Relaxed structures from a DFT study of In on Ga's site at the perfect screw dislocation in GaP (F-43m)

They can include metastable forms and reference structures, such as a clean host or a free molecule. Learned potentials proposed many of the starting structures, and made any amorphous part.

The defect in the dipole's cell (Ga287InP288, charge +2), relaxed in r2SCAN:
576
Lattice="20.4179 -18.8984 1.9269 19.8643 18.8984 -1.9277 0 0 15.4207" pbc="T T T"
Ga 28.944 9.847 -0.944
P 13.309 8.983 -0.716
P 26.705 9.102 -0.73
Ga 13.303 6.621 -0.644
Ga 15.533 9.782 -0.574
Ga 24.451 13.036 -0.577
P 17.793 5.888 -0.482
P 24.476 5.959 -0.544
Ga 20.01 6.701 -0.468
P 20.006 9.059 -0.51
Ga 22.229 9.869 -0.549
P 15.533 12.144 -0.542
P 22.224 12.229 -0.49
Ga 17.754 12.955 -0.456
Ga 17.818 3.532 -0.339
P 17.732 15.315 -0.316
Ga 19.947 16.137 -0.288
P 13.64 -0.487 0.048
Ga 15.789 0.366 -0.037
Ga 22.333 0.428 -0.042
Ga 39.155 0.386 0.023
P 19.873 18.491 -0.031
Ga 5.569 0.458 0.098
P 24.711 -3.514 0.395
Ga 13.577 -2.841 0.37
P 5.476 2.804 0.372
Ga 34.615 3.513 0.411
Ga 26.947 -2.748 0.493
P 32.347 2.782 0.59
Ga 7.701 3.55 0.612
Ga 11.351 -6.049 0.74
P 11.396 -3.733 0.663
P 7.701 5.921 0.716
P 29.219 -6.68 0.823
Ga 30.083 6.693 0.855
P 30.08 9.051 0.934
Ga 9.933 6.662 1.033
P 9.938 9.032 0.955
P 9.089 -6.695 1.069
Ga 31.435 -5.898 1.142
P 31.402 -3.472 1.217
Ga 27.768 3.637 1.208
P 27.835 5.972 1.151
Ga 12.175 9.781 1.161
Ga 25.585 9.89 1.234
P 12.237 2.676 1.297
P 14.437 5.854 1.325
P 25.591 12.253 1.305
Ga 6.77 -2.662 1.45
Ga 16.66 6.654 1.422
Ga 23.351 6.738 1.393
P 16.657 9.015 1.37
P 23.357 9.094 1.364
Ga 18.878 9.824 1.418
Ga 14.41 12.918 1.374
P 4.557 -3.5 1.517
Ga 33.67 -2.82 1.534
P 10.305 -0.554 1.504
P 25.586 2.826 1.52
Ga 14.45 3.492 1.471
P 21.135 5.923 1.468
P 18.872 12.184 1.465
Ga 21.092 12.995 1.46
P 18.943 2.741 1.623
Ga 21.148 3.566 1.606
P 21.062 15.352 1.611
Ga 12.442 0.352 1.849
P 33.555 -0.478 1.943
P 23.441 -0.378 1.931
Ga 2.203 0.421 1.924
Ga 19.021 0.389 1.905
Ga 25.6 0.499 1.87
P 16.821 -0.435 1.953
P 6.69 -0.326 2.004
Ga 35.792 0.364 1.953
P 19.226 -16.157 2.2
Ga 21.444 -15.338 2.216
P 21.343 -3.544 2.215
Ga 16.885 -2.791 2.194
P 14.673 -3.605 2.317
Ga 23.555 -2.733 2.261
P 35.732 2.714 2.289
Ga 4.364 3.582 2.311
P 21.417 -12.979 2.351
Ga 16.953 -12.232 2.391
Ga 23.641 -12.178 2.426
P 16.938 -9.874 2.444
Ga 19.164 -9.072 2.399
P 19.15 -6.711 2.354
Ga 14.684 -5.962 2.444
Ga 21.371 -5.906 2.363
P 14.721 -13.028 2.482
P 23.636 -9.813 2.458
P 25.861 -6.646 2.524
Ga 10.198 -2.8 2.499
Ga 12.46 -9.104 2.647
Ga 25.861 -9.015 2.59
P 28.112 -3.491 2.565
P 8.826 2.882 2.625
Ga 31.25 3.544 2.642
P 12.46 -6.751 2.665
Ga 28.101 -5.888 2.704
P 31.214 5.895 2.729
Ga 8.747 0.562 2.897
Ga 28.949 9.859 2.913
P 11.078 5.866 3.025
P 32.598 -6.751 3.065
Ga 7.964 -5.858 3.057
P 28.974 2.877 3.078
Ga 11.077 3.493 3.123
Ga 26.701 6.738 3.124
P 13.299 9.013 3.137
P 26.712 9.095 3.128
P 7.989 -3.485 3.219
Ga 30.322 -2.836 3.244
Ga 13.305 6.644 3.211
P 24.476 5.96 3.316
P 20.003 9.051 3.344
Ga 15.53 9.788 3.281
Ga 22.225 9.863 3.306
P 15.527 12.15 3.312
Ga 24.448 13.028 3.272
P 34.82 -3.621 3.431
P 17.786 5.875 3.372
Ga 20.004 6.692 3.388
P 22.223 12.221 3.362
Ga 17.75 12.961 3.399
Ga 3.412 -2.724 3.501
P 15.586 2.7 3.457
Ga 17.805 3.516 3.517
Ga 24.466 3.612 3.458
P 17.725 15.322 3.541
Ga 37.035 -2.794 3.552
P 22.27 2.778 3.554
Ga 19.94 16.142 3.571
P 3.27 -0.379 3.831
P 36.982 -0.435 3.807
Ga 15.628 0.355 3.823
Ga 22.326 0.427 3.825
Ga 39.187 0.389 3.849
Ga 28.703 0.721 3.765
P 19.862 18.497 3.836
P 13.384 -0.461 3.921
P 20.145 -0.408 3.85
P 26.704 -0.368 3.859
Ga 5.451 0.425 3.916
Ga 32.606 0.395 3.963
P 22.566 -16.124 4.121
P 18.008 -3.581 4.135
Ga 20.216 -2.763 4.112
Ga 18.099 -15.374 4.157
Ga 13.525 -2.809 4.224
P 5.488 2.795 4.228
P 18.069 -13.014 4.298
Ga 20.296 -12.207 4.287
P 20.283 -9.845 4.329
P 22.496 -6.679 4.316
Ga 18.031 -5.94 4.275
P 24.685 -3.512 4.256
Ga 34.619 3.513 4.281
P 24.76 -12.957 4.36
Ga 15.818 -9.104 4.389
Ga 22.508 -9.044 4.37
P 15.811 -6.746 4.357
Ga 24.72 -5.884 4.411
Ga 26.907 -2.74 4.379
P 30.484 -0.578 4.407
Ga 13.6 -12.254 4.459
Ga 26.985 -12.176 4.532
P 13.591 -9.903 4.528
P 26.984 -9.816 4.54
P 11.279 -3.509 4.498
P 32.389 2.707 4.463
Ga 7.691 3.666 4.508
Ga 11.3 -5.902 4.589
P 7.684 5.997 4.585
P 29.23 -6.711 4.683
Ga 30.078 6.693 4.719
Ga 29.221 -9.078 4.76
P 9.942 9.038 4.813
P 30.077 9.05 4.79
P 9.08 -6.675 4.93
Ga 9.937 6.673 4.887
Ga 31.492 -6.066 4.993
P 27.84 5.943 5.018
Ga 12.18 9.774 5.048
P 31.54 -3.734 5.076
Ga 27.796 3.596 5.147
Ga 25.575 9.89 5.084
P 12.224 2.627 5.181
P 14.43 5.836 5.176
P 16.656 9.007 5.219
P 23.351 9.091 5.219
P 25.575 12.245 5.161
Ga 14.413 12.915 5.238
Ga 6.789 -2.699 5.278
Ga 14.442 3.467 5.334
P 21.131 5.921 5.323
Ga 16.655 6.644 5.276
Ga 23.346 6.735 5.253
Ga 18.878 9.822 5.27
P 18.875 12.184 5.315
Ga 21.098 12.999 5.312
P 4.564 -3.514 5.364
Ga 33.732 -2.844 5.373
P 25.588 2.805 5.386
Ga 8.719 0.519 5.514
P 18.94 2.74 5.476
Ga 21.146 3.565 5.464
P 21.074 15.359 5.46
P 33.796 -0.486 5.73
P 16.819 -0.442 5.75
Ga 19.011 0.387 5.73
P 6.581 -0.375 5.791
P 23.418 -0.381 5.794
Ga 2.204 0.421 5.81
Ga 35.953 0.37 5.791
Ga 25.587 0.466 5.757
Ga 12.352 0.316 5.917
P 19.229 -16.157 6.049
Ga 16.876 -2.795 6.035
Ga 21.446 -15.343 6.066
P 14.666 -3.612 6.141
P 21.333 -3.548 6.077
Ga 23.54 -2.732 6.129
P 35.765 2.709 6.14
P 21.419 -12.983 6.204
P 19.147 -6.713 6.215
Ga 21.367 -5.909 6.223
Ga 4.362 3.581 6.151
Ga 16.951 -12.233 6.25
Ga 23.642 -12.182 6.282
P 16.936 -9.875 6.305
P 23.631 -9.821 6.312
Ga 19.162 -9.073 6.258
Ga 14.681 -5.969 6.285
P 14.721 -13.031 6.353
Ga 25.859 -9.04 6.44
P 25.85 -6.675 6.373
P 28.092 -3.545 6.394
P 8.821 2.756 6.415
Ga 12.455 -9.107 6.472
P 12.452 -6.75 6.462
Ga 28.082 -5.917 6.548
Ga 31.186 3.515 6.508
Ga 10.197 -2.895 6.567
P 31.207 5.878 6.581
P 30.467 -0.622 6.662
Ga 28.942 9.848 6.77
Ga 7.944 -5.872 6.924
Ga 30.349 -2.955 6.912
P 10.292 -0.572 6.91
P 11.065 5.858 6.876
P 32.602 -6.763 6.979
P 28.961 2.749 7.004
Ga 11.038 3.492 6.953
Ga 26.689 6.754 6.967
P 13.31 8.976 6.993
P 26.702 9.102 6.973
P 7.949 -3.512 7.105
Ga 13.304 6.616 7.065
Ga 15.535 9.774 7.134
Ga 24.449 13.038 7.13
P 17.791 5.887 7.229
P 24.473 5.952 7.169
Ga 20.008 6.7 7.243
P 20.004 9.059 7.2
Ga 22.226 9.871 7.161
P 15.539 12.133 7.162
P 22.223 12.23 7.22
P 34.823 -3.622 7.305
Ga 3.426 -2.715 7.349
P 15.61 2.707 7.319
Ga 24.472 3.599 7.321
Ga 17.757 12.952 7.253
Ga 37.036 -2.798 7.42
P 22.267 2.777 7.411
Ga 17.816 3.531 7.373
P 17.739 15.312 7.394
Ga 19.952 16.136 7.422
Ga 32.534 0.324 7.57
P 3.355 -0.367 7.692
P 20.103 -0.405 7.708
P 26.701 -0.386 7.691
P 36.987 -0.443 7.704
Ga 15.79 0.366 7.674
Ga 22.296 0.425 7.682
Ga 39.18 0.388 7.728
P 19.885 18.49 7.678
P 13.641 -0.487 7.759
Ga 5.571 0.458 7.807
Ga 28.834 0.521 7.94
P 22.562 -16.122 7.979
Ga 18.115 -15.366 8.013
P 17.988 -3.577 7.99
Ga 20.197 -2.761 7.966
Ga 20.3 -12.206 8.14
Ga 18.019 -5.937 8.131
P 24.691 -3.527 8.104
Ga 13.577 -2.842 8.081
P 5.476 2.803 8.082
Ga 34.599 3.48 8.117
P 18.077 -13.011 8.153
P 24.762 -12.956 8.218
P 20.285 -9.847 8.184
Ga 15.807 -9.1 8.245
Ga 22.509 -9.046 8.225
P 15.796 -6.74 8.214
P 22.496 -6.685 8.171
Ga 26.907 -2.719 8.2
Ga 13.584 -12.244 8.317
Ga 24.719 -5.89 8.261
P 32.371 2.636 8.274
Ga 7.701 3.548 8.322
Ga 26.982 -12.159 8.417
P 13.572 -9.88 8.384
P 26.984 -9.803 8.408
P 11.395 -3.733 8.373
P 7.701 5.918 8.427
P 29.225 -6.698 8.536
Ga 11.35 -6.049 8.451
Ga 29.226 -9.071 8.62
Ga 30.078 6.699 8.567
P 30.082 9.056 8.647
Ga 9.932 6.656 8.744
P 9.939 9.023 8.666
P 9.088 -6.695 8.78
Ga 31.454 -5.957 8.862
P 31.454 -3.569 8.94
Ga 27.821 3.675 8.922
P 27.826 6.004 8.858
Ga 12.18 9.76 8.879
Ga 25.581 9.899 8.937
P 12.236 2.677 9.008
P 14.436 5.855 9.038
P 25.589 12.259 9.012
Ga 16.659 6.655 9.134
Ga 23.349 6.741 9.102
P 16.655 9.016 9.083
P 23.354 9.098 9.072
Ga 18.877 9.825 9.13
Ga 14.415 12.902 9.075
P 4.556 -3.498 9.226
Ga 33.692 -2.832 9.221
Ga 6.768 -2.661 9.16
P 10.304 -0.552 9.214
P 25.624 2.8 9.23
Ga 14.449 3.492 9.183
P 21.133 5.924 9.179
P 18.87 12.184 9.178
Ga 21.091 12.996 9.172
P 18.94 2.742 9.337
Ga 21.146 3.566 9.319
P 21.06 15.353 9.326
P 33.586 -0.475 9.51
P 23.41 -0.382 9.642
Ga 2.211 0.421 9.635
Ga 12.442 0.353 9.559
Ga 19.015 0.391 9.625
Ga 25.584 0.435 9.567
Ga 35.821 0.36 9.628
P 16.817 -0.435 9.669
P 6.689 -0.325 9.716
P 19.234 -16.156 9.909
Ga 21.449 -15.337 9.926
P 21.33 -3.55 9.923
Ga 16.884 -2.791 9.908
P 14.673 -3.604 10.029
Ga 23.538 -2.732 9.966
P 35.742 2.706 9.992
Ga 4.364 3.582 10.022
P 21.418 -12.979 10.061
Ga 16.944 -12.246 10.102
Ga 23.641 -12.179 10.137
Ga 19.158 -9.078 10.11
P 19.145 -6.717 10.064
Ga 21.364 -5.911 10.072
P 14.713 -13.053 10.194
P 16.932 -9.884 10.155
P 23.634 -9.815 10.168
P 25.86 -6.653 10.229
Ga 14.684 -5.961 10.155
P 28.119 -3.503 10.24
Ga 10.198 -2.798 10.209
Ga 25.859 -9.018 10.299
P 8.825 2.882 10.336
Ga 31.228 3.516 10.321
Ga 12.46 -9.101 10.359
P 12.461 -6.749 10.376
Ga 28.096 -5.886 10.402
P 31.226 5.88 10.422
Ga 28.877 0.579 10.505
Ga 8.746 0.561 10.609
Ga 28.948 9.872 10.618
P 11.078 5.865 10.738
P 32.606 -6.782 10.788
Ga 7.963 -5.853 10.766
P 28.971 2.895 10.799
Ga 11.077 3.492 10.835
Ga 26.691 6.773 10.818
P 26.707 9.121 10.834
P 7.988 -3.481 10.929
Ga 30.347 -2.864 10.89
Ga 13.306 6.642 10.927
P 13.299 9.01 10.858
P 24.478 5.962 11.019
Ga 15.529 9.791 10.995
Ga 22.225 9.865 11.016
P 15.523 12.155 11.028
Ga 24.448 13.028 10.983
P 34.833 -3.64 11.119
Ga 24.48 3.607 11.131
P 17.786 5.878 11.085
Ga 20.004 6.694 11.098
P 20.003 9.053 11.056
P 22.223 12.222 11.073
Ga 17.746 12.962 11.112
Ga 3.411 -2.725 11.213
P 15.585 2.702 11.169
Ga 17.803 3.518 11.229
Ga 37.04 -2.799 11.261
P 22.279 2.782 11.262
P 17.717 15.323 11.258
Ga 19.934 16.143 11.285
P 3.269 -0.38 11.546
P 36.99 -0.439 11.501
P 26.853 -0.323 11.488
Ga 15.627 0.357 11.537
Ga 22.331 0.43 11.537
Ga 32.643 0.354 11.534
P 13.383 -0.458 11.634
P 20.149 -0.406 11.57
Ga 5.449 0.425 11.63
Ga 39.192 0.387 11.553
P 19.849 18.497 11.552
P 30.505 -0.589 11.744
P 22.567 -16.125 11.833
P 18.01 -3.58 11.848
Ga 20.219 -2.762 11.824
Ga 18.103 -15.376 11.865
P 24.694 -3.506 11.947
Ga 13.526 -2.807 11.936
P 5.488 2.795 11.94
P 18.071 -13.016 12.008
Ga 20.296 -12.207 11.996
P 20.283 -9.845 12.039
P 22.498 -6.677 12.023
Ga 18.032 -5.939 11.986
Ga 26.903 -2.679 12.012
Ga 34.622 3.505 11.979
P 24.759 -12.958 12.071
Ga 15.819 -9.103 12.098
Ga 22.508 -9.042 12.079
P 15.813 -6.746 12.067
Ga 24.722 -5.877 12.112
P 32.402 2.674 12.133
Ga 13.6 -12.256 12.163
Ga 26.984 -12.178 12.243
P 13.594 -9.903 12.237
P 26.982 -9.819 12.249
P 11.28 -3.505 12.208
Ga 7.691 3.668 12.219
Ga 11.301 -5.896 12.298
P 7.684 5.999 12.296
P 29.224 -6.716 12.386
Ga 30.078 6.712 12.396
Ga 29.218 -9.08 12.467
P 9.94 9.043 12.524
P 30.081 9.065 12.489
P 9.081 -6.664 12.639
Ga 9.937 6.676 12.598
Ga 31.485 -6.078 12.703
Ga 27.797 3.663 12.734
P 27.833 5.997 12.709
P 31.531 -3.753 12.759
Ga 12.175 9.784 12.765
Ga 25.576 9.892 12.798
P 12.224 2.628 12.893
P 14.431 5.837 12.891
P 16.655 9.012 12.933
P 23.352 9.092 12.929
P 25.576 12.247 12.875
Ga 6.788 -2.698 12.989
Ga 14.442 3.468 13.047
P 21.133 5.923 13.033
Ga 16.655 6.648 12.988
Ga 23.349 6.736 12.954
Ga 18.878 9.824 12.982
P 18.874 12.186 13.027
Ga 14.404 12.924 12.955
Ga 21.097 12.999 13.024
P 4.564 -3.514 13.076
Ga 33.731 -2.895 13.052
P 25.61 2.832 13.074
Ga 8.718 0.519 13.226
P 18.942 2.742 13.186
Ga 21.147 3.567 13.165
P 21.071 15.359 13.172
P 33.823 -0.549 13.298
Ga 25.657 0.485 13.345
Ga 19.016 0.389 13.444
P 6.58 -0.374 13.503
P 16.823 -0.44 13.463
P 23.479 -0.371 13.491
Ga 2.196 0.42 13.524
Ga 35.954 0.359 13.486
Ga 12.351 0.317 13.629
Ga 16.88 -2.793 13.747
P 19.228 -16.159 13.76
Ga 21.445 -15.344 13.778
P 21.351 -3.539 13.786
Ga 23.566 -2.726 13.826
P 35.753 2.702 13.85
P 21.418 -12.984 13.915
P 19.154 -6.708 13.925
Ga 21.376 -5.903 13.931
P 14.67 -3.609 13.852
Ga 4.361 3.582 13.862
Ga 16.952 -12.234 13.959
Ga 23.641 -12.182 13.992
P 16.939 -9.874 14.014
P 23.628 -9.822 14.021
Ga 19.165 -9.07 13.968
Ga 14.685 -5.965 13.994
P 30.351 -0.637 13.967
P 14.723 -13.035 14.057
Ga 25.855 -9.042 14.149
P 25.842 -6.678 14.078
P 28.058 -3.557 14.063
P 8.821 2.758 14.126
Ga 31.244 3.562 14.147
Ga 12.459 -9.099 14.176
P 12.456 -6.744 14.17
Ga 28.071 -5.923 14.247
Ga 10.198 -2.894 14.278
P 31.207 5.912 14.265
Ga 30.29 -2.946 14.54
Ga 7.944 -5.87 14.635
P 10.291 -0.571 14.622
P 28.956 2.903 14.64
P 11.065 5.862 14.586
P 32.591 -6.749 14.698
Ga 28.604 0.653 14.686
Ga 11.038 3.494 14.664
Ga 26.695 6.754 14.677
P 7.949 -3.511 14.816
P 34.8 -3.611 15.025
P 15.612 2.707 15.029
Ga 24.465 3.609 14.995
Ga 37.019 -2.796 15.135
Ga 3.424 -2.716 15.062
P 22.27 2.78 15.114
In 32.468 0.352 15.237
P 3.351 -0.368 15.404
P 20.132 -0.401 15.414
P 26.731 -0.385 15.438
P 36.95 -0.441 15.428
P 22.56 -16.122 15.691
Ga 18.108 -15.37 15.724
P 17.998 -3.572 15.699
Ga 20.211 -2.757 15.675
Ga 18.025 -5.932 15.84
P 18.076 -13.012 15.863
P 24.762 -12.955 15.929
Ga 20.3 -12.206 15.85
P 20.287 -9.844 15.894
Ga 22.512 -9.042 15.936
P 15.801 -6.734 15.923
P 22.503 -6.678 15.882
Ga 13.594 -12.232 16.017
Ga 15.813 -9.094 15.954
Ga 24.728 -5.885 15.971
Ga 26.982 -12.155 16.128
P 13.577 -9.871 16.09
P 26.985 -9.796 16.118
Ga 29.227 -9.059 16.33
